Calculated properties

HfO2 [P21/c], interstitial molybdenum (Mo_i) diffusion, monoclinic, q=+2, unpaired electrons: 2 / HSE / migration barrier along [1 0 1] 2.81 eV
BN, interstitial titanium (Ti_i) diffusion, zinc-blende, q=+2 / r²SCAN (remark: this method missed its lab check) / migration barrier in all three dimensions 1.13 eV
HfSiO4 [I41/amd], interstitial cobalt (Co_i) diffusion, zircon-type, q=+1, unpaired electrons: 2 / HSE (remark: By the program's test, r2SCAN's top is a crossing of two electronic states, and not a smooth saddle) / migration barrier along [0 0 1] 0.60 eV
CdTe, diffusion of the Cu_Cd-Va_Cd complex, q=-2, unpaired electrons: 1 / r²SCAN / energy barrier for three-dimensional migration 0.98 eV / highest transition-state energy among solute hops 0.92 eV
Ge, interstitial nitrogen (N_i) diffusion, q=+1 / r²SCAN (remark: The final single points moved r2SCAN's barrier by -0.13 eV, so it depends on the k-points, or on which electronic state a run finds) / migration barrier in all three dimensions 0.58 eV
anti-CdI2-type Ta2C, vacancy-mediated tantalum self-diffusion, path: the easiest / r2SCAN on a learned potential's paths / activation barrier for hopping 3.07 eV
SiC, interstitial chromium (Cr_i) diffusion, 3C, q=+1, unpaired electrons: 5 / HSE (remark: this method missed its lab check) / migration barrier in all three dimensions 2.90 eV
alpha-Fe2O3 [R-3c], O migration by the interstitial mechanism, path: the easiest / HSE06 on a learned potential's paths / activation barrier for hopping 1.25 eV
SrTiO3 [I4/mcm], interstitial gallium (Ga_i) diffusion, tetragonal, q=+3 / r²SCAN / energy barrier for three-dimensional migration 0.33 eV
Al2O3, interstitial zirconium (Zr_i) diffusion, corundum, q=+4 / RPA+ on HSE06's orbitals (remark: 2 of the search's elastic bands or relaxations gave no result, which could hide a lower path; r2SCAN's value in the smaller cell, where this and the later corrections are taken, differs from the larger cell's by 0.26 eV; this method missed its lab check) / migration barrier in all three dimensions 4.41 eV
BAs, interstitial copper (Cu_i) diffusion, zinc-blende, q=+1 / CCSD(T) embedded in RPA+ (remark: The region's orbitals weren't clearly set apart from the rest in both structures, so the two regions may not be alike; this method missed its lab check) / migration barrier in all three dimensions 0.98 eV
CsI, vacancy-mediated cesium self-diffusion, CsCl-type, q=-1 / CCSD(T) embedded in RPA+ (remark: not checked against measurements) / E_m (shortest jump, 4.62 Å) 0.38 eV
ZnO, Ti migration by the vacancy mechanism, wurtzite, on Zn's site, paired with a vacancy of Zn, charge 0 / RPA+ on HSE06's orbitals (remark: this method missed its lab check) / migration barrier in the (0 0 1) plane 1.46 eV
TiO2, interstitial tin (Sn_i) diffusion, anatase, q=+4 / HSE (remark: In r2SCAN a form with the displaced host atom further from the guest, or the host further rearranged, lies up to 0.2 eV below the lowest compact form; this method missed its lab check) / migration barrier in all three dimensions 1.61 eV
Si, diffusion of the Se_Si-Va_Si complex, q=0, unpaired electrons: 2 / RPA+ on HSE06's orbitals (remark: If the spin changes on the way, to 0 unpaired electrons, the barrier in r2SCAN could be as low as 2.00 eV; If the spin changes on the way, to 0 unpaired electrons, the barrier in HSE06 could be as low as 2.01 eV; HSE06's own value at that k-point differs by 0.33 eV from that with the cell's usual sampling, so the defect's levels disperse or its state differs; The program warned of gap_may_close and lost_moment; this method missed its lab check) / migration barrier in all three dimensions 2.09 eV
C, interstitial hydrogen (H_i) diffusion, diamond-cubic, q=-1 / RPA+ on r2SCAN's orbitals / migration barrier in all three dimensions 2.29 eV
MgO, interstitial zirconium (Zr_i) diffusion, q=+4 / r²SCAN (remark: 1 of the search's elastic bands or relaxations gave no result, which could hide a lower path; r2SCAN's barrier changed by -0.43 eV from the smaller supercell to the larger, so it may not be converged in the cell's size) / energy barrier for three-dimensional migration 3.97 eV
AgVP2Se6 [P1], interstitial silver (Ag_i) diffusion, ion charge: 1, path: the easiest / HSE06 on a learned potential's paths / activation barrier for hopping 0.43 eV
ZrO2, interstitial copper (Cu_i) diffusion, monoclinic, q=+2, unpaired electrons: 1 / RPA+ on HSE06's orbitals (remark: In earlier runs, with structures that HSE06 relaxed itself, its barrier was 2.87 eV, so r2SCAN's may not suit this or the later methods; this method missed its lab check) / migration barrier in all three dimensions 3.20 eV
GaN, Ca migration by the interstitial mechanism, wurtzite, charge +2 / RPA+ on HSE06's orbitals (remark: r2SCAN's value in the smaller cell, where this and the later corrections are taken, differs from the larger cell's by 0.28 eV; this method missed its lab check) / migration barrier in the (0 0 1) plane 1.40 eV
Ga2O3, diffusion of the Y_Ga-Va_Ga complex, β-phase, q=-3 / RPA+ on HSE06's orbitals (remark: r2SCAN's barrier changed by +0.34 eV from the smaller supercell to the larger, so it may not be converged in the cell's size; In r2SCAN a form with the empty site further from the guest, or the host further rearranged, lies up to 0.2 eV below the lowest compact form; r2SCAN's value in the smaller cell, where this and the later corrections are taken, differs from the larger cell's by 0.34 eV; this method missed its lab check) / migration barrier along [0 1 0] 1.85 eV
GaAs, interstitial germanium (Ge_i) diffusion, q=0 / r²SCAN / energy barrier for three-dimensional migration 0.77 eV
Si2N2O [Cmc21], interstitial tin (Sn_i) diffusion, orthorhombic, q=+2 / HSE / migration barrier along [0 0 1] 0.97 eV
Sc2O3 [Ia-3], interstitial hydrogen (H_i) diffusion, bixbyite, q=+1 / r²SCAN / energy barrier for three-dimensional migration 0.93 eV